Calculated properties

Calculations on an adlayer of Al(CH₃) on Al/Cu-terminated η2-CuAl(001) (axes b < c < a) (slab area 1.23 × 10⁻¹⁴ cm² per cell) with r2SCAN+rVV10//rev-vdW-DF2 (remark: not checked against measurements; the surface itself rearranges; at best metastable in rev-vdW-DF2) yield an average formation energy per adsorbed species at 11.4 per square nanometre, referred to solid aluminum and the gases CH₄ and H₂ of 0.69 eV.